First-principles data

We ran HSE06 hybrid DFT on rhodium orthovanadate (space group P2_1/c, no. 14) and found that its calculated VBM–CBM gap is 0.51 eV.
When Li2Mg2Mn3As4 (space group I-42m, no. 121) is calculated with r2SCAN meta-GGA, the calculated VBM–CBM gap is 1.35 eV.
When TlLuTa2O8 (space group P2) is calculated with HSE06 hybrid DFT, the calculated VBM–CBM gap is 3.98 eV.
When CsZnP (space group P6_3/mmc, no. 194) is calculated with HSE06 hybrid DFT, the calculated VBM–CBM gap is 1.08 eV.
We ran HSE06 hybrid DFT on BeB2O4 (space group Cmc2_1, no. 36) and found that its calculated VBM–CBM gap is 9.84 eV.
When beta-iron tetraphosphide (space group C2/c, no. 15) is calculated with HSE06 hybrid DFT, the calculated VBM–CBM gap is 1.73 eV. As measured, FeP4 (monoclinic, P21/c) has a band gap of 0.32 eV (300 K, thermal gap, twice the resistivity activation energy, resistivity vs temperature).
We ran DD-r2SCANH with spin-orbit coupling on SrCe4O9 (space group I-4) and found that its calculated VBM–CBM gap is 3.74 eV.
When double perovskite Ba2MgTeO6 is calculated with HSE06 hybrid DFT, the calculated VBM–CBM gap is 3.94 eV.
We ran HSE06 hybrid DFT on TlAu3Se2 (space group P-3m1, no. 164) and found that its calculated VBM–CBM gap is 1.20 eV.
When CaMg(TeO3)2 (space group R3, no. 146) is calculated with DFT (PBE), the calculated VBM–CBM gap is 3.67 eV.
We ran r2SCAN meta-GGA on Ba3CeAcO6 (space group P3m1, no. 156) and found that its calculated VBM–CBM gap is 0.00 eV.
We ran DD-r2SCANH with spin-orbit coupling on Re3S2Br5 (space group R3, no. 146) and found that its calculated VBM–CBM gap is 3.24 eV.